r2SCAN+rVV10 run on clean Si(001)-2×1 with rebonded SB steps, reaction SiH3CH3(g) → SiH2CH3* + H* (dissociative adsorption) at the two atoms of the upper terrace's last dimer (bare Si and bare Si), 4.73 nm² cell (remark: the steps were kept buckled, though a level form with spins is lower in some methods) finished: bond distance of the new Si-Si bond in the product state = 2.34 angstrom, interatomic distance of the newly created H-Si bond in the reaction product = 1.49 angstrom